Compound & Space group & System & Theory & Remark & Result \\
\hline
bare Ti(0001) surface & - & ordered monolayer of the carboxylic acid C11H5F17O2 (R-COOH → RCOO* + ½ H2, R = 1H,1H,2H,2H-perfluorodecyl), 2.69 molecules per square nanometre, with 1 in the computational cell & r²SCAN+rVV10 on rev-vdW-DF2 geometries & not checked against measurements; r2SCAN+rVV10's magnetism here may be an artefact & work function Φ of the uncoated substrate 4.62 eV \\
O_i in a-In-Ga-O (In:Ga = 1:2) & - & charge -2, as an oxide ion, with O bonded to Ga at 1.98 Å, In at 2.13 Å, In at 2.14 Å & r2SCAN & a learned potential made the glass & highest harmonic vibrational frequency of the defect atoms (host fixed) 511 cm-1; Bader partial charge on that oxygen -1.29 e \\
(100) surface of β-ZrF₄ with one ZrF₄ unit added & - & ligand transfer F* + SiCl4 → Cl* + SiFCl3, which hands Cl to the added Zr atom (originally bonded to 6 F; already with 2 Cl in place of as many F), 1.54 nm² slab cell & RPBE//r²SCAN+rVV10 & not checked against measurements & energy of adsorption before the reaction step (negative if bound) 0.77 eV; ΔE from separated reactants to adsorbed products, prior to desorption 1.33 eV; net reaction energy including product desorption, relative to the separated reactants, for the lowest-energy surface form found -0.15 eV \\
SiH₂Cl adsorbed on Ni-terminated δ-Ni₂Si(100) (axes b < a < c) precovered with 2.9 CH₂CHCH₂ per nm² & - & slab cell with a surface area of 1.05 nm² & optB88-vdW//rev-vdW-DF2 & the same calculation in rev-vdW-DF2 missed its lab check on clean surfaces; the layer rearranges into a higher form than its reference, and a lower one may exist & formation energy w.r.t. SiH₄(g) + HCl(g) + H₂(g) -1.99 eV; ΔΔE_ads vs. clean surface (positive = weaker binding) 0.52 eV \\
(110) surface of GaP, otherwise clean & - & reaction AsH3(g) + Cl* → AsH2* + HCl(g) (exchange with a surface group; the molecule's H atom bonds to the surface group's Cl atom, and the rest of the molecule stays on the surface) at a surface Ga atom, H* on a neighboring P, 1.25 nm² periodic cell & r²SCAN+rVV10 & its k-points omit Γ, so the gap may be too wide & vacuum-aligned lowest empty level of the slab after reaction and purge of any gaseous product -3.98 eV \\
reaction of H₂O with GeF(OH)₂(GeH₃) in water to give GeH₄ and GeF(OH)₃ & - & 1 M in pure H2O, no dissociation, no explicit solvent waters & ωB97M-V/SMD//B3LYP-D4 & checked against only a few measurements & reaction Gibbs energy ΔrG at 25 °C -0.4 kJ/mol; electronic reaction energy ΔE 19.2 kJ/mol \\
B1 CaO with 4 substitutional Mg on the Ca sublattice per 16-formula-unit supercell & - & one fully relaxed SQS supercell, Cm symmetry, apc ≤ bpc ≤ cpc & LDA & the same calculation in r2SCAN+rVV10 missed its lab check & soft-mode frequency (E ∥ a) 242 cm-1; frequency of the soft mode polarized along b 242 cm-1; polar soft-mode frequency ωSM along c 75 cm-1; soft-mode dielectric strength normalised to the sum over all polar phonons (E ∥ a) 0.11; fraction of the b-axis ionic permittivity due to the soft mode 0.11; c-axis soft-mode contribution normalized to the c-axis ionic dielectric constant 0.62 \\
reaction Co(EtCp)2(g) + AlH(CH3)2(g) → CoAl(s) + 2 cyclo[C(CHCH3)CHCHCHCH](g) + 1/2 H2(g) + 2 CH4(g) & - & - & RPBE//rev-vdW-DF2 & this method missed its lab check, putting depositions too far uphill & electronic energy change of the reaction, ΔE -1.43 eV; ΔG_rxn (200 °C, each gas at 1 bar) -2.95 eV; ΔG_rxn (300 °C, each gas at 1 bar) -3.24 eV; ΔG_rxn (400 °C, each gas at 1 bar) -3.54 eV \\
Mn at the bcc Mo Σ11 (332)[1-10] symmetric tilt boundary & - & one impurity atom per 0.93 nm² & RPBE & only its sign in r2SCAN was checked against measurements & Rice-Wang change in work of separation per solute atom, solute at its most stable site on either fracture surface (negative if embrittling) -0.07 eV \\
a-InZnO (In:Zn = 1:2) & - & O atom (of a hydroxyl; neighbours Zn at 1.95 Å (which has 4 O), Zn at 1.97 Å (4 O), Zn at 2.03 Å (4 O); H at 1.028 Å; 1.03 Å from the defect) at interstitial H (charge +1; as a hydroxyl; nearest metals Zn at 2.3 Å, Zn at 2.4 Å, Zn at 2.6 Å, Zn at 2.6 Å and Zn at 2.6 Å) & r2SCAN & not checked against measurements; a learned potential made the glass; without the cell's charged background, about 0.2 eV higher per unit of positive charge; with the core hole its sign may differ & O 1s BE shift (initial state only) vs. mean O BE of the defect-free film 1.05 eV; O 1s binding energy shift without final-state effects, relative to the same atom in the absence of the defect 1.48 eV \\
Al₃Ir & P6₃/mmc & defect formed when C substituted on the Ir site rearranges & PBEsol + defect scattering theory & not checked against measurements; the lattice has imaginary phonons in one or more functionals; may not be converged with the cell's size; a host atom left its site as it relaxed; may depend on the cell's size & orientationally averaged specific residual resistivity (dilute limit) 93.1 μΩ cm per at.% \\
a 6-layer stack of BN in Ab Ca Ab Bc Ca Ab stacking & - & sites lettered from the bottom, anions in capitals & optB86b-vdW & not checked against measurements & distance between neighboring atomic planes at the interface of layers 1 and 2 from the bottom 3.255 Å; distance between neighboring atomic planes at the interface of layers 2 and 3 from the bottom 3.247 Å; distance between neighboring atomic planes at the interface of layers 3 and 4 from the bottom 3.249 Å; distance between neighboring atomic planes at the interface of layers 4 and 5 from the bottom 3.250 Å; distance between neighboring atomic planes at the interface of layers 5 and 6 from the bottom 3.258 Å \\